DFT results

| formula | case | functional | remark | ΔEB(Ga 2p) with respect to the pristine-film Ga average [eV] |
|---|---|---|---|---|
| amorphous Ga-Zn oxide (Ga:Zn = 1:1) | Ga atom (with a share of the trapped electrons; neighbours O at 1.89, 1.89 and 1.90 Å; nearest metal Zn at 2.51 Å; 3.22 Å from the defect) at interstitial H (charge -1; as a hydroxyl; nearest metals Zn at 2.5 Å, Ga at 2.5 Å, Zn at 2.5 Å, Ga at 2.6 Å and Ga at 3.0 Å) | r²SCAN ΔSCF | not checked against measurements; a learned potential made the glass; metals trap two of the electrons; includes a lasting rearrangement of the glass; without the cell's charged background, about 0.2 eV higher per unit of positive charge | -0.96 |